First-principles data

| compound | symmetry | system | theory | work function [eV] | measured |
|---|---|---|---|---|---|
| Ba2ZnIn | Fm-3m | (110) surface, 8.7 Å film | DFT-PBEsol | 2.81 | - |
| monoclinic Ni<sub>5</sub>V | C2/m | (110) facet, film thickness 9.4 Å | DFT-PBEsol | 4.91 | - |
| Ag | Fm-3m | (311) surface, 8.6 Å film | r²SCAN+SOC | 4.17 | Ag (fcc, Fm-3m): work function 4.3 eV |
| tetragonal HfIn<sub>3</sub>Pd<sub>4</sub> | I4/mmm | (100) facet, film thickness 9.3 Å | DFT-r2SCAN | 4.52 | - |
| NbPd<sub>2</sub>Zr<sub>3</sub> | - | thin film exposing the (110) face, film thickness ~10 Å, {110}-oriented with respect to the parent cubic axes, Ni in place of the outermost Pd | DFT-PBEsol | 3.86 | - |
| CuGaPd | - | thin film exposing the (100) face, thickness ≈ 8 Å, Pt substituted for the outermost Cu | DFT-PBEsol | 4.83 | - |
| AuSn4 | - | (010) film, about 12 Å thick | HISS | 4.21 | - |
| monoclinic Au<sub>2</sub>Ba<sub>3</sub>Ge<sub>4</sub> | C2/m | (001) facet, film thickness 9.0 Å | DFT-r2SCAN | 3.25 | - |
| Nb4ZnSnC2 | P-6m2 | (11-20) surface, 6.3 Å film | r²SCAN+D3(BJ) | 3.71 | - |
| Zr3In2Al | P4/mmm | (110) surface, 8.7 Å film | DFT-HSE06 | 3.87 | - |
| Co3Pt2Ni4 | - | (100) film, about 11 Å thick (on the ordered crystal's own axes), with Cu for the outermost Ni | DFT-HSE06 | 4.46 | - |
| cubic IrV<sub>3</sub> | Fm-3m | (110) facet, film thickness 6.3 Å | DFT-PBEsol | 4.77 | - |
| orthorhombic HfPV<sub>2</sub> | Cmcm | (100) facet, film thickness 5.0 Å | DFT-HSE06 | 3.48 | - |
| tetragonal InSc<sub>2</sub>Zr | I4/mmm | (100) facet, film thickness 10.9 Å | vdW-DF-cx | 3.53 | - |
| hexagonal GaNiV | P6<sub>3</sub>/mmc | (11-20) facet, film thickness 8.2 Å | DFT-PBEsol | 4.98 | - |
| Sc2NiAl | - | (110) film, about 9 Å thick, with In for the outermost Al | DFT-PBEsol | 3.86 | - |